Calculated properties

r2SCAN+U run on Ac2ScMoO6 (P21/c) finished: magnitude of the Mo spin magnetic moment with spin-orbit coupling = 1.71 Bohr magnetons
HSE06 run on monoclinic SnCa₂SrS₄ (P2/m) finished: theoretical E_gap = 2.54 eV